First-principles data

Task: estimate the r2SCAN result for ZnAl2SeS3 in Cm, monoclinic.
Answer: static εr 7.7

Q: What does r2SCAN give for the rubidium gallium fluoride Rb2GaF5 in P4/mmm, tetragonal (in the unit cell of K2GaF5)?
A: The static εr is 4.6.

Q: What does PBEsol give for Sr2AgO2Cl in R-3m, rhombohedral?
A: The static εr is 7.6.

Q: What does PBEsol give for LuGaCO in R-3m, rhombohedral?
A: The static εr is 20.8.